Simulation summary

Calculations on Fe₅Co₄Al (P4/nmm, tetragonal) with r²SCAN yield a misfit strain ε on the GaAs(001) substrate (optimal simple match with symmetry preserved) of 0.0 %.